DFT results

Task: estimate the DD-r2SCANH with spin-orbit coupling result for AgInSnSe4 (I-4).
Answer: E_g^dir − E_g (DD-r2SCANH) 0.00 eV

Q: What does r2SCAN give for HfFeAl5 (P4/mmm)?
A: The ρ is 5.48 g/cc, the decomposition energy (negative if stable) is 26 meV/atom, the atomization energy per atom is 4.48 eV/atom and the N(E_F) is 0.42 per eV per atom.

Task: estimate the HSE06 result for Sr17Cu18HgP18 (P-3m1).
Answer: ΔH_f -0.86 eV/atom

Q: What does r2SCAN give for perovskite holmium scandate?
A: The static dielectric constant for point-charge screening is 25.3.